Computed values

With B3LYP-D4/C-PCM, we obtain for the fourth transition state in the aqueous cleavage of the Si-N bond of Si(OH)3-NH2 (a cluster model of silicon nitride) by F⁻ (3 further explicit waters, etchant at 1 mol/L, associative path; at this point: Si-N breaks) a Si–N(leaving group) distance of 2.435 Å and a magnitude of the imaginary wavenumber of 160 cm⁻¹.

Calculations on the third transition state in the aqueous cleavage of the Si-N bond of Si(NHSiH3)2F-NHSiH3 (a cluster model of silicon nitride) by OH⁻ with N(CH3)4⁺ (3 further explicit waters, etchant at 1 mol/L, its parts already together, associative path; at this point: Si-N breaks and H transfer) with B3LYP-D4/C-PCM yield a Si–N(leaving group) distance of 2.445 Å and a magnitude of the imaginary wavenumber of 103 cm⁻¹.

Calculations on the fifth transition state in the aqueous cleavage of the Si-N bond of Si(NH2)2F-N(SiH3)2 (a cluster model of silicon nitride) by water (helped by H3PO4) (3 further explicit waters, etchant at 1 mol/L, associative path; at this point: H transfer) with B3LYP-D4/C-PCM yield a Si–N(leaving group) distance of 1.819 Å and a magnitude of the imaginary wavenumber of 399 cm⁻¹.

With B3LYP-D4/C-PCM, we obtain for the second transition state in the aqueous cleavage of the Si-N bond of Si(NH2)(OH)2-NHSiH3 (a cluster model of silicon nitride) by F⁻ (3 further explicit waters, etchant at 1 mol/L, associative path; at this point: H transfer) a Si–N(leaving group) distance of 1.916 Å and a magnitude of the imaginary wavenumber of 932 cm⁻¹.

Calculations on the second intermediate in the aqueous cleavage of the Si-N bond of Si(NH2)2-NH in the ring Si(NH2)2NH(SiH2NH)2 (a cluster model of silicon nitride) by F⁻ (3 further explicit waters, etchant at 1 mol/L, associative path; at this point: adduct) with B3LYP-D4/C-PCM yield a Si–N(leaving group) distance of 1.759 Å, a length of the new Si-F bond of 1.733 Å and an angle θ between the newly formed bond and the bond to the leaving group (LG) of 91 °.

With B3LYP-D4/C-PCM, we obtain for the second transition state in the aqueous cleavage of the Si-N bond of Si(NH2)-NH at a corner of the cage Si4(NH)6, whose other corners bear H (a cluster model of silicon nitride) by acid hydrolysis with H3O⁺ (3 further explicit waters, etchant at 1 mol/L, associative path; at this point: Si-N breaks) a Si–N(leaving group) distance of 2.348 Å and a magnitude of the imaginary wavenumber of 131 cm⁻¹.

Calculations on the first intermediate in the aqueous cleavage of the Si-N bond of SiF3-N(SiH3)2 (a cluster model of silicon nitride) by NH2OH (by its O) (3 further explicit waters, etchant at 1 mol/L, associative path; at this point: adduct) with B3LYP-D4/C-PCM yield a Si–N(leaving group) distance of 1.742 Å, a length of the new Si-O bond of 1.690 Å and an angle θ between the newly formed bond and the bond to the leaving group (LG) of 122 °.

With B3LYP-D4/C-PCM, we obtain for the second transition state in the aqueous cleavage of the Si-N bond of Si(NHSiH3)F2-NHSiH3 (a cluster model of silicon nitride) by F⁻ (3 further explicit waters, etchant at 1 mol/L, associative path; at this point: 2 H transfers) a Si–N(leaving group) distance of 1.821 Å and a magnitude of the imaginary wavenumber of 1024 cm⁻¹.

With B3LYP-D4/C-PCM, we obtain for the aqueous Si–N cleavage intermediate of Si(OH)$_{3}$-NHSi(CH$_{3}$)$_{3}$ (cluster model for SiCN) with HF$_{2}$⁻ as the attacking species (3 further explicit waters, etchant at 1 mol/L, associative path; at this point: adduct) a Si–N(leaving group) distance of 1.972 Å, a length of the new Si-F bond of 1.721 Å and an angle θ between the newly formed bond and the bond to the leaving group (LG) of 177 °.

With B3LYP-D4/C-PCM, we obtain for the Si(NH$_{2}$)$_{2}$F-N(SiH$_{3}$)$_{2}$ cluster model of silicon nitride at the third transition state of Si–N cleavage by H$_{3}$PO$_{4}$(aq) (3 further explicit waters, etchant at 1 mol/L, associative path; at this point: Si-O forms) a Si–N(leaving group) distance of 1.727 Å, a magnitude of the imaginary wavenumber of 64 cm⁻¹, an internuclear distance of the nascent Si–O bond of 3.141 Å and a bond angle between the attacking and departing groups of 169 °.

Calculations on the third transition state in the aqueous cleavage of the Si-N bond of Si(NHSiH3)2F-NHSiH3 (a cluster model of silicon nitride) by NH3 (3 further explicit waters, etchant at 1 mol/L, associative path; at this point: Si-N forms) with B3LYP-D4/C-PCM yield a Si–N(leaving group) distance of 1.995 Å, a magnitude of the imaginary wavenumber of 88 cm⁻¹, an internuclear distance of the nascent Si–N bond of 2.817 Å and a bond angle between the attacking and departing groups of 79 °.

With B3LYP-D4/C-PCM, we obtain for Si(NHSiH$_{3}$)$_{2}$(OH)-NHSiH$_{3}$ (silicon nitride cluster model) + H2O at the first intermediate of H$_{3}$PO$_{4}$-assisted Si-N cleavage in aqueous solution (3 further explicit waters, etchant at 1 mol/L, associative path; at this point: adduct) a Si–N(leaving group) distance of 2.052 Å.

Calculations on the third intermediate in the aqueous cleavage of the Si-N bond of Si(NH2)2(OH)-NHSiH3 (a cluster model of silicon nitride) by water (helped by F⁻) (3 further explicit waters, etchant at 1 mol/L, associative path; at this point: adduct) with B3LYP-D4/C-PCM yield a Si–N(leaving group) distance of 1.994 Å.

With ωB97X-D3(BJ), we obtain for the gas-phase reaction Si(CH3)3(N(CH3)2) + SiCl(OSiH3)3 → SiCl(CH3)3 + Si(OSiH3)3(N(CH3)2) (second reactant: a molecular model of a chloride; surface modeled: silica) a Si–N interatomic distance for the bond that reacts in the first reactant of 1.74 Å, a Mayer bond order (MBO) of the reactive Si–N bond in the first reactant of 1.07, a q(Si) (Hirshfeld, reactant 1) of 0.41 e, a separation between the Si and Cl atoms of the second reactant's reacting bond of 2.06 Å, a Si-Cl Mayer BO (reacting bond, reactant 2) of 1.12 and a Hirshfeld charge of the reacting Si atom in the second reactant of 0.57 e.

Calculations on transition state 1 of the aqueous Si(NHSiH$_{3}$)$_{2}$(OH)-NHSiH$_{3}$ + H$_{3}$PO$_{4}$ reaction (Si-N cleavage, silicon nitride cluster model) (3 further explicit waters, etchant at 1 mol/L, associative path; at this point: Si-O forms) with B3LYP-D4/C-PCM (remark: the vibrations don't confirm a saddle) yield a Si–N(leaving group) distance of 1.696 Å, a magnitude of the imaginary wavenumber of 16 cm⁻¹, an internuclear distance of the nascent Si–O bond of 2.602 Å and a bond angle between the attacking and departing groups of 77 °.

Calculations on the second transition state in the aqueous cleavage of the Si-N bond of SiF3-N(SiH3)2 (a cluster model of silicon nitride) by NH2OH (by its O) (3 further explicit waters, etchant at 1 mol/L, associative path; at this point: 2 H transfers) with B3LYP-D4/C-PCM yield a Si–N(leaving group) distance of 1.823 Å and a magnitude of the imaginary wavenumber of 884 cm⁻¹.